Computed values

crystal, space group, case, method, remark, result
TaNBr, P-3m1, +1.5% biaxial strain in the (0001) plane, PBE+D3(BJ), -, lattice constant a 3.255 Å; lattice constant c 23.21 Å; density 8.572 g/cm³; mean distance to the nearest neighbour 2.345 Å; shortest distance from Br to its first shell of neighbours 2.678 Å; longest distance from Br to its first shell of neighbours 3.255 Å
Hf₂N₅Ti₂V, Imm2, -, revTPSS, doubtful: it includes the strain energy of another functional's geometry, energy of formation -1.64 eV/atom